{"formula": "TiPt5", "sg": "Cmmm", "xc": "r²SCAN", "titanium 3d density of states at the Fermi energy per eV per titanium atom": 0.48, "platinum 5d density of states at the Fermi energy per eV per platinum atom": 0.75}
{"formula": "Ni₂ZnP", "sg": "Pnma", "xc": "r²SCAN", "nickel 3d density of states at the Fermi energy per eV per nickel atom": 0.30, "zinc 3d density of states at the Fermi energy per eV per zinc atom": 0.007, "phosphorus 3p density of states at the Fermi energy per eV per phosphorus atom": 0.21}
{"formula": "V₄SnC₂Sb", "sg": "P6̄m2", "xc": "r²SCAN", "vanadium 3d density of states at the Fermi energy per eV per vanadium atom": 1.04, "tin 5s density of states at the Fermi energy per eV per tin atom": 0.028, "tin 5p density of states at the Fermi energy per eV per tin atom": 0.19, "carbon 2p density of states at the Fermi energy per eV per carbon atom": 0.075, "antimony 5s density of states at the Fermi energy per eV per antimony atom": 0.026, "antimony 5p density of states at the Fermi energy per eV per antimony atom": 0.24}
{"formula": "Er₂ReC₂", "sg": "Pnma", "xc": "r²SCAN", "erbium 5d density of states at the Fermi energy per eV per erbium atom": 0.41, "rhenium 5d density of states at the Fermi energy per eV per rhenium atom": 0.44, "carbon 2p density of states at the Fermi energy per eV per carbon atom": 0.13}